Computed values

HSE06 ΔSCF run on Si(001)/SiO2/ZrO2 stack, O atom (bonded to 2 Si at 1.64 to 1.67 Å with an angle of 141°; 3.4 Å from the defect's centre; 1.0 Å into the amorphous SiO2 from the Si/SiO2 interface at the channel's upper face) at a Si dangling bond (backed by three Si) (charge 0; spin moment 1 μB; 0.6 Å into the Si from the Si/SiO2 interface at the channel's upper face) in a stack (remark: atoms' shifts narrowly missed their lab check; one small model of the interface; the mean of any spin-split line) finished: O 1s core-level shift relative to the same atom in the defect-free structure = -0.01 eV
r²SCAN run on In at the (20-21)[1-210] symmetric tilt grain boundary of hcp Ru, one impurity atom per 0.72 nm² (remark: this method missed its lab check) finished: E_seg at the most favorable segregation site, relative to a substitutional site in bulk Ru (negative if bound) = -1.14 eV